According to r2SCAN on r2SCAN+rVV10 geometries, reacted SiMe3(NMe2) (split into C5H14NSi (on Ti) and H (on Ti)) on bare Ti(0001) (coverage 0.84 per nm²) (remark: other products may be lower) has a work function of the adsorbate-covered surface of 3.40 eV.
According to r2SCAN on r2SCAN+rVV10 geometries, reacted SiH2(NMe2)2 (split into C4H12N2Si (on Ir and O), H (on O) and H (on Ir)) on (2×2) phase of fcc-site O on Ir(111) at 1/4 ML coverage (coverage 0.98 per nm²) (remark: other products may be lower) has a work function of the adsorbate-covered surface of 4.22 eV.
At the r2SCAN on r2SCAN+rVV10 geometries level, reacted SiBr4 (split into BrSi (on Mo) and 3 × Br (on Mo)) on clean (110) surface of molybdenum (coverage 0.89 per nm²) (remark: other products may be lower) shows a work function of the adsorbate-covered surface of 4.71 eV.
According to r2SCAN on r2SCAN+rVV10 geometries, the adsorbed product of the step Ti(NMe2)4 → Ti(NMe2)3* + NMe2* on W(110)-(2×1)-O (θ = 1/2, 3-fold hollow sites) (coverage 0.88 per nm²) (remark: the product may have lower forms) has a work function of the adsorbate-covered surface of 4.17 eV.
At the r2SCAN on r2SCAN+rVV10 geometries level, reacted iPrOH (split into C3H7O (on Ta) and H (on Ta)) on bare Ta(110) (coverage 0.81 per nm²) (remark: other products may be lower) shows a work function of the adsorbate-covered surface of 4.12 eV.
At the r2SCAN on r2SCAN+rVV10 geometries level, intact adsorbed AlCl3 on (111) face of TiN with NH filling all positions of the missing next nitrogen layer (coverage 1.08 per nm²) (remark: an idealized termination; a bond of the surface opens) shows a work function of the adsorbate-covered surface of 4.92 eV.
At the r2SCAN on r2SCAN+rVV10 geometries level, intact adsorbed Hf(NMe2)4 on bare Pt(111) (coverage 0.94 per nm²) shows a work function of the adsorbate-covered surface of 4.02 eV.
At the r2SCAN on r2SCAN+rVV10 geometries level, the adsorbed product of the step W(CO)6 → W(CO)5* + CO* on clean (111) surface of aluminum (coverage 0.91 per nm²) (remark: the product may have lower forms) shows a work function of the adsorbate-covered surface of 4.60 eV.